Co in place of one N atom in the top plane of the TiN(100) surface (Co relaxes off the site) was studied in rev-vdW-DF2 (remark: a lower state may have been missed), where its height of the cobalt atom over the uppermost atoms of the pristine surface equals 0.81 Å, its off-center displacement of Co equals 0.81 Å, its Co–Ti nearest-neighbour distance equals 2.40 Å, its net charge on cobalt (Bader partitioning) equals -1.03 e, its slab magnetic moment change equals 0.8 μB and its maximum displacement of the host atoms equals 0.11 Å.